Computed values

crystal; symmetry; method; result
ReNBr3; P-1; r2SCAN+rVV10; enthalpy of formation -0.32 eV atom⁻¹
Gd2Sb; I4/mmm, no. 139; DFT-r2SCAN; bulk elastic modulus 60 GPa
La2NiCoO6; P2_1/c, no. 14; DFT-r2SCAN; enthalpy of formation -2.52 eV atom⁻¹
LiY4RhSi4; P21/m; DFT-r2SCAN; "largest atom-resolved magnetic moment 0.15 μB; μ_0M_s 0.04 T; absolute value of the spin polarization at EF 4 %; energy by which FM order is favored over the best competing order 66 meV per magnetic atom"